DFT results

Q: What does VASP (PBE) give for Au in Rh at 750 °C and +1.5 GPa (remark: positive pressure is hydrostatic tension)?
A: The activation energy for vacancy–solute exchange is 1.12 eV, the pre-exponential frequency factor is 2.63 THz, the solute diffusion activation energy is 3.22 eV and the decimal logarithm of the solute diffusion coefficient in square centimetres per second is -17.33.